Zr3Co2Ge3 (Cmcm) | PBE | max. atomic spin moment ms: 0.290 μB
NiSi2 (Fm-3m), +2% biaxial strain in the (001) plane | PBEsol | density of electronic states g(E) within roughly 0.2 eV on either side of the Fermi level: 0.296 states/eV per atom | Fermi-surface average of vF: 6.625 10⁵ m/s | total energy per atom referenced to zero strain: 4.219 meV per atom | ⟨σ∥⟩ (tension positive): 2.958 GPa